Simulation summary

## Ca2SrWO6 (C2/m)
r2SCAN meta-GGA results
mean bond length between the Ca site and its 5 nearest neighbours: 2.364 Å

## Ca$_{2}$N$_{2}$Cl (C2/c, #15)
DFT (PBEsol) results
mean bond length between the Ca site and its 5 nearest neighbours: 2.450 Å